Calculated properties

Ir3Tm5 (space group P6_3/mcm)
functional: DFT (r2SCAN)
shear modulus: 33.2 GPa
Young modulus: 89.7 GPa
Poisson's ratio: 0.35
theoretical density: 13.4 g/cc
bulk modulus B: 99.8 GPa
universal elastic anisotropy index: 0.05